First-principles data

PET-OMAD-S (machine-learned potential) predicts that Au2Al (space group I41/amd) has a volume per atom of 16.9 A^3/atom.
BEEF-vdW gives a substitutional Ni impurity at the Ir site in In₇Ir₃ (space group Im3̄m) (site fraction 1/12) a substitution energy E_sub of -0.09 eV.
PET-OMat-S (machine-learned potential) gives VW₂Se₆ (space group Cm) (remark: doubtful: it includes the strain energy of another functional's geometry) a formation energy of -0.60 eV/atom.
r²SCAN+D3(BJ)-ATM gives Ga₅As₃Te₃ (space group Pmm2) a density of electronic states g(E) within roughly 0.4 eV on either side of the Fermi level of 0.040 states/eV per atom.
DFT-PBEsol predicts that a substitutional In impurity at the Al site in Al₂Zn₂Y (space group I4/mmm) (site fraction 1/10) has a substitution energy E_sub of 0.35 eV.
Stillinger-Weber (force field) gives ordered Cd₀.₂Hg₀.₈S₀.₄Se₀.₆ (space group I4̄m2) a bulk modulus of 56 GPa.
BEEF-vdW gives Ni₃Rh₄Ge (space group I4/mmm) a calculated energy band gap of 0.00 eV.
DFT-HSE06 gives a substitutional Sb impurity at the Se site in AlZn₂AgSe₄ (space group I4̄2m) (site fraction 1/16) (remark: doubtful: a missing or small moment may come from starting with too little spin, or none) a calculated largest energy gap near the Fermi level of 1.105 eV, a calculated E_gap (HOMO-LUMO) of 0.000 eV, a net magnetic moment of the simulation cell (spin only) of 0.000 Bohr magnetons and a max. atomic spin moment ms of 0.000 Bohr magnetons.
LC-ωPBE+SOC predicts that Cu2HgIn2S5 (space group P1) has a calculated largest energy gap near the Fermi level of 5.570 eV and a calculated E_gap (HOMO-LUMO) of 5.570 eV.
DFT-PBEsol predicts that Al substituting for Sn (next to 3 S and 3 Te) in Pb3Sn2S2Te3 (space group Cm) (1 in 6) has a calculated largest energy gap near the Fermi level of 0.352 eV and a calculated E_gap (HOMO-LUMO) of 0.000 eV.
HSE12 gives a thin film exposing the (110) face of GaZnMg₄ (about 12 Å thick, with silicon in place of the outermost gallium) (remark: doubtful) a work function Φ of 3.84 eV.
DFT-PBEsol gives the (100) surface of Ba3Pd2Ga2 (space group Immm) (8.7 Å film) a work function Φ of 2.75 eV.
DFT-r2SCAN gives Cu₂AgAu (space group Pmmm) a lattice parameter a of 2.780 Å, a b of 3.672 Å, a cell parameter along the c axis of 5.669 Å, a crystallographic density Dx of 12.39 g/cm^3, a mean distance to the closest neighbouring atom of 2.702 Å and a closest atom–atom distance of 2.700 Å.
DFT-PBEsol gives a neutral Sn vacancy in Sn₂Mg₅ (space group C2/c) (28-site supercell) a density of electronic states g(E) within roughly 0.4 eV on either side of the Fermi level of 0.381 states/eV per atom.
DFT-PBEsol predicts that BiTa₃KCs₃O₁₂ (space group R3̄m) has a formation energy of -2.20 eV/atom.
optB86b-vdW gives Re substituting for Cu in CuCNS (space group P63mc) (1 in 8) (remark: doubtful: it includes the strain energy of another functional's geometry) a substitution energy E_sub of 4.05 eV.